{"formula": "sinoite (disilicon dinitride oxide)", "case": "vacancy–Al complex (V_N–Al_Si), lowest-energy configuration for each charge state", "xc": "DFT-HSE06", "remark": "the pair may not be bound; the supercell may bias an open shell's anisotropy; its two charges lie on unlike sites or axes; not checked against measurements", "transition level above the valence band top at a hydrostatic volume change of -1.5% (-1/-2) [eV]": 4.775, "transition level above the valence band top at a hydrostatic volume change of +1.5% (-1/-2) [eV]": 4.636, "transition level above the valence band top at -2% biaxial strain in the (001) plane (-1/-2) [eV]": 5.316, "transition level above the valence band top at +2% biaxial strain in the (001) plane (-1/-2) [eV]": 4.217, "transition level above the valence band top at -1% strain under uniaxial stress along [100] (-1/-2) [eV]": 4.771, "transition level above the valence band top at +1% strain under uniaxial stress along [100] (-1/-2) [eV]": 4.638}
{"formula": "gaseous AuMe(N2)", "case": "name: (dinitrogen)(methyl)gold", "xc": "binary-encounter-Bethe (BEB) theory on G0W0 levels//ωB97X-D3(BJ)", "remark": "not checked against measurements", "peak total electron-impact ionization cross section [Å²]": 13.3, "electron energy at the peak of the ionization cross section [eV]": 78}